{"formula": "single sodium atom on the (0001) face of hafnium", "xc": "DFT-PBEsol", "nearest Hf neighbor distance in the transition-state geometry of the most favorable hop [angstrom]": 3.33, "height h at the TS of the most favorable hop, above the top atom of the clean surface [angstrom]": 2.89, "absolute Hirshfeld spin moment of the adatom at the saddle point of the easiest hop [μB]": 0.00}